Calculated properties

* SiHCl$_2$ on Ir(111): rev-vdW-DF2 d(Si_ads–Ir_surf), shortest 2.29 Å, d(Cl_ads–Ir_surf), shortest 2.50 Å, r$_{max}$(Cl–Si), adsorbate-internal bonds 2.22 Å, d(Si–H) in the adsorbate 1.49 Å
* BCl$_3$ on Mo(111): optB88-vdW//rev-vdW-DF2 (remark: the same calculation in rev-vdW-DF2 missed its lab check) chemisorption or physisorption energy (negative if bound) -2.62 eV, formation energy referenced to gas-phase HCl, BH$_3$ and H$_2$ -5.04 eV
* amorphous 2:1:2 indium-gallium-zinc oxide, O atom (bonded to 1 In, 1 Ga and 1 Zn; to 2 In, 1 Ga and 1 Zn without the defect; 2.57 Å from the defect) at an O vacancy holding one H (charge -1; as H on metal; the missing O was bonded to 1 In, 1 Ga and 1 Zn; nearest metals Ga at 1.8 Å, Zn at 2.0 Å, In at 2.5 Å, Zn at 3.0 Å and Zn at 3.3 Å): HSE06 on r2SCAN geometries (remark: such values missed their lab check; a learned potential made the glass; it may ionize in a larger cell; metals trap two of the electrons, and in HSE06 such forms are almost never as stable as charge +1; includes a lasting rearrangement of the glass) oxygen-17 quadrupolar coupling C_Q 5.16 MHz
* amorphous 2:1:1 indium-gallium-zinc oxide, O atom (of those within 4 Å) whose 1s level changes most at an O vacancy (charge +2): LAK with a full core hole on r2SCAN geometries (remark: such values missed their lab check; a learned potential made the glass; some sites aren't minima in HSE06; some sites include a lasting rearrangement of the glass) centre of gravity of the oxygen K-edge X-ray absorption from 528 to 548 eV, with 1 eV broadening and the energy scale set by the measured ZnO peak, largest of 16 site values 538.95 eV, 1σ width of the distribution of O K-edge spectral centroids over 16 absorbing sites 0.31 eV, chemical shift of the O K-edge NEXAFS onset from the same atom's defect-free value, mean across 16 sites -0.18 eV, defect-induced shift of the O K-edge XAS onset for the same atom (lowest of 16 sites) -1.23 eV, shift in the O K-edge onset energy relative to the same atom in the defect-free structure, highest value among 16 sites 0.34 eV, O K-edge NEXAFS onset shift scatter (1σ, N = 16 sites) 0.39 eV
* bare Cu(111) slab, RuO4 adsorbed on a full inhibitor layer of methanesulfonic acid (bound by MeSO3H → CH3SO3* + ½ H2; 5.4 per nm²), 1.48 nm² cell: transition-state theory on r2SCAN+rVV10 (remark: not checked against measurements; the adsorbed precursor has a lower state, perhaps behind a barrier; the adsorbed precursor is ionized, so this holds only at about one per cell; the inhibitors move aside, over an unknown barrier; the reference layer relaxed to a lower form; with estimated vibrations) Arrhenius activation energy for molecular desorption (250 °C) 0.65 eV, log10 of the pre-exponential factor for molecular desorption in s⁻¹ at 250 °C 15.4, log10(k$_{des}$/s⁻¹) for molecular desorption at 150 °C 7.6, log10(k$_{des}$/s⁻¹) for molecular desorption at 250 °C 9.1, log10(k$_{des}$/s⁻¹) for molecular desorption at 350 °C 10.1
* vacuum-separated ZrO$_2$ (110) slab containing 12 cation planes and constructed from the tetragonal structure (space group P42/nmc), indexed on a 3.6 × 3.6 × 5.2 Å cell, bare: one-shot HSE06 on r2SCAN+rVV10 orbitals and geometries (remark: not checked against measurements; it may have no barrier to the lower form; only metastable; the k-mesh can miss a band edge) IP (average of both sides) 8.23 eV, E$_{vac}$ − E$_{CBM}$ averaged over both faces 3.12 eV, calculated bandgap (counting any surface states) 5.11 eV
* C (space group Fd-3m), Ge on C's site next to interstitial H, in its lowest form at each charge: r2SCAN meta-GGA trace of the relaxation volume tensor for q = +1, E$_F$ at the VBM 15.4 Å^3, relaxation volume (charge state +1, electron reservoir at the CBM) 16.3 Å^3, biaxial strain coefficient of the defect formation energy ((001) plane, tensile positive), lowest value over all orientations, charge state +1, Fermi energy at the valence-band edge -778 meV/%, maximum dE_f/dε over defect orientations for biaxial tensile strain in the (001) plane, q = +1, E$_F$ at the VBM -773 meV/%, minimum ∂E$_{form}$/∂ε over orientations, uniaxial tension along [110] with lateral relaxation, charge state +1, Fermi level at E$_v$ -462 meV/%, max. dE_f/dε over orientations (uniaxial stress ∥ [110], tensile ε > 0, q = +1, E$_F$ = E$_{VBM}$) -301 meV/%
* isolated system of one neutral rhodium atom and one neutral platinum atom, lowest electronic state found, head-on collision, by centre-of-mass energy: scalar-relativistic Hartree-Fock (remark: not checked against measurements; lacks spin-orbit coupling, which matters here) distance of closest approach at 1 eV 2.168 Å, distance of closest approach at 3 eV 1.986 Å, distance of closest approach at 10 eV 1.716 Å, distance of closest approach at 30 eV 1.469 Å, distance of closest approach at 100 eV 1.199 Å